| Compound | System | Theory | Remark | Solute binding energy at the most stable site relative to a substitutional site in bulk IrAl, negative if bound [eV] |
|---|---|---|---|---|
| substitutional W on the Al site at the Σ3 (111)[1-10] symmetric tilt grain boundary of CsCl-type IrAl | 1 solute atom per 0.62 nm² | GGA-PBEsol | not checked against measurements | -2.77 |